formula, symmetry, method, energy of formation [eV per atom], expt.
SrMn2P2F, I4/mmm, DFT (r2SCAN), -1.66, -
Fr2PdBr2Cl2, Cmmm, r2SCAN+rVV10, -1.48, -
WF3, C2/m, r2SCAN+U+rVV10, -2.39, -
scheelite calcium wolframate, -, hybrid DFT (HSE06), -2.67, formation enthalpy -392.5 kcal/mol (298 K)
Co5Sc2O12, P-1, DFT (PBE), -1.63, -
VFeCo3B5, P2_1/m, DFT (r2SCAN), -0.36, -
BeAl2SiP4, Pc, DFT (r2SCAN), -0.57, -
BaCu2S2, I4/mmm, hybrid DFT (HSE06), -1.13, -
Cs3Mg2ZnBi3, Pmmn, r2SCAN+rVV10, -0.54, -
Ba3Zr3O6N2, C2/m, DFT (r2SCAN), -2.99, -
Sr2TiVO6, P4/mmm, DFT (r2SCAN), -3.24, -
La2Au2In, P4/mbm, DFT (r2SCAN), -0.90, -
MnVO3, Im-3, DFT (r2SCAN), -2.35, -
Sn2IF3, Cmcm, hybrid DFT (HSE06), -1.85, -
NaC9, Cmmm, r2SCAN+rVV10, 0.03, -
KFe2O4, C2/m, r2SCAN+U, -1.58, -